InK<sub>3</sub>P<sub>2</sub> (space group No. 72)
functional: r²SCAN+rVV10
phonon free energy at 50 K: 25 meV per atom
phonon free energy at 100 K: 20 meV per atom
phonon free energy at 200 K: -4 meV per atom
phonon free energy at 298 K: -39 meV per atom
phonon free energy at 600 K: -190 meV per atom
phonon free energy at 1000 K: -449 meV per atom